First-principles data

We ran DFT-r2SCAN on AlMn3Ti4 in #123 and found that its Im ε_inter at ħω = 3 eV is 24 and its Im ε_inter at ħω = 5 eV is 8.3.

We ran r2SCAN + SOC on NaFeTiS3 in P21/m and found that its Fe orbital moment for magnetization along the b axis is 0.051 μ_B, its Ti orbital moment for magnetization along the b axis is -0.010 μ_B, its Fe orbital magnetic moment (spin quantization axis along [1 0 0.15]) is 0.046 μ_B and its Ti orbital magnetic moment (spin quantization axis along [1 0 0.15]) is -0.013 μ_B.

We ran r2SCAN+rVV10 on La8Sb3Te4S in #166 and found that its E_form is -1.81 eV atom⁻¹.

We ran DFT-r2SCAN on PtPdSrP in #44 and found that its real relative permittivity (n² − k²) at 633 nm is 2.4 and its Im(ε) at 633 nm is 11.